Task: estimate the HSE06 on r2SCAN geometries result for a struck W lattice atom in WS2 (2H polytype, bonded to 6 S, 150-atom cell at 0 K, at r2SCAN+rVV10's lattice, kicked about 3° off [0001], 48° from pointing at a bonded neighbour, on a line that passes 0.2 Å from the S atom 4.7 Å ahead, one trajectory after a recoil of 15.7 eV) (remark: not checked against measurements).
Answer: potential energy over the perfect crystal's (at the trajectory's highest frame) 14.35 eV

Q: What does r2SCAN molecular dynamics give for a struck N lattice atom in GaN in #186 (wurtzite structure, bonded to 4 Ga, 192-atom cell at 0 K, kicked about 3° off [000-1], 3° from pointing at a bonded neighbour, on a line that passes 0.1 Å from the Ga atom 1.9 Å ahead, one trajectory after a recoil of 74 eV) (remark: the pseudopotentials are a few % off in the closest collision)?
A: The potential energy over the perfect crystal's (at 293.17 fs) is 35.46 eV, the potential energy over the perfect crystal's (at 437.86 fs) is 25.63 eV and the potential energy over the perfect crystal's (at 657.65 fs) is 19.32 eV.

Q: What does HSE06 on r2SCAN geometries give for a struck Sb lattice atom in GaSb in #216 (bonded to 4 Ga, 144-atom cell at 0 K, kicked along [0.17 -1 0.01], 48° from pointing at a bonded neighbour, on a line that passes 1.8 Å from the Ga atom 4.8 Å ahead, one trajectory after a recoil of 15.7 eV) (remark: not checked against measurements)?
A: The potential energy over the perfect crystal's (at the trajectory's highest frame) is 13.68 eV.

Task: estimate the PBEsol on r2SCAN geometries result for a struck Te lattice atom in Sb2Te3 (tetradymite structure, bonded to 3 Sb, 140-atom cell at 0 K, at r2SCAN+rVV10's lattice, kicked about 3° off [000-1], 121° from pointing at a bonded neighbour, on a line that passes 2.2 Å from the Sb atom 4.8 Å ahead, one trajectory after a recoil of 10.9 eV) (remark: not checked against measurements).
Answer: potential energy over the perfect crystal's (at the trajectory's highest frame) 7.86 eV

Q: What does r2SCAN molecular dynamics give for a struck In lattice atom in InGaAs2 (CuAu-ordered zinc blende structure, bonded to 4 As, 144-atom cell at 0 K, kicked along [-0.52 -0.3 1], 24° from pointing at a bonded neighbour, on a line that passes 1.1 Å from the As atom 2.4 Å ahead, one trajectory after a recoil of 17.2 eV)?
A: The potential energy over the perfect crystal's (at 835.49 fs) is 9.32 eV.

Task: estimate the r2SCAN molecular dynamics result for a recoiling C atom in SiC in P63mc (4H polytype, on one of the polytype's inequivalent sites, bonded to 4 Si, 192-atom cell at 0 K, kicked about 3° off [10-10], 59° from pointing at a bonded neighbour, on a line that passes 0.7 Å from the Si atom 3.5 Å ahead, one trajectory after a recoil of 32.6 eV).
Answer: potential energy over the perfect crystal's (at 24.41 fs) 20.03 eV, potential energy over the perfect crystal's (at 36.66 fs) 26.20 eV, potential energy over the perfect crystal's (at 53.38 fs) 25.71 eV, potential energy over the perfect crystal's (at 82.24 fs) 23.52 eV, potential energy over the perfect crystal's (at 120.58 fs) 20.75 eV and potential energy over the perfect crystal's (at 181.03 fs) 19.81 eV

Task: estimate the r2SCAN molecular dynamics result for a struck W lattice atom in WSe2 (2H polytype, bonded to 6 Se, 150-atom cell at 0 K, at r2SCAN+rVV10's lattice, kicked along [-1 0.5 0.5 0.29], 24° from pointing at a bonded neighbour, on a line that passes 1.0 Å from the Se atom 2.3 Å ahead, one trajectory after a recoil of 35.7 eV).
Answer: potential energy over the perfect crystal's (at 1056.88 fs) 20.21 eV and potential energy over the perfect crystal's (at 1589.38 fs) 18.23 eV

Q: What does HSE06 on r2SCAN geometries give for a struck O lattice atom in InGaZnO4 (layered, Ga/Zn-ordered structure, axes b < a < c, bonded to 1 Ga and 3 In, 182-atom cell at 0 K, kicked along [-1 0.49 -0.37], 60° from pointing at a bonded neighbour, on a line that passes 0.8 Å from the Zn atom 3.7 Å ahead, one trajectory after a recoil of 20.6 eV) (remark: not checked against measurements; may be off, as a trajectory didn't conserve energy well; may depend on the k-points and the cell's size)?
A: The potential energy over the perfect crystal's (at the trajectory's highest frame) is 16.82 eV.

Task: estimate the PBEsol on r2SCAN geometries result for a struck P lattice atom in InP in #216 (bonded to 4 In, 144-atom cell at 0 K, kicked along [-0.2 -1 -0.57], 29° from pointing at a bonded neighbour, on a line that passes 1.2 Å from the In atom 2.2 Å ahead, one trajectory after a recoil of 14.3 eV) (remark: not checked against measurements).
Answer: potential energy over the perfect crystal's (at the trajectory's highest frame) 10.83 eV

Q: What does RPBE on r2SCAN geometries give for a struck O lattice atom in HfO2 (monoclinic baddeleyite structure, axes a < b < c, β = 99°, bonded to 3 Hf, 192-atom cell at 0 K, kicked along [0.28 -0.91 -1], 45° from pointing at a bonded neighbour, on a line that passes 0.3 Å from the O atom 2.5 Å ahead, one trajectory after a recoil of 39.1 eV) (remark: not checked against measurements; the pseudopotentials are a few % off in the closest collision)?
A: The potential energy over the perfect crystal's (at the trajectory's highest frame) is 28.80 eV.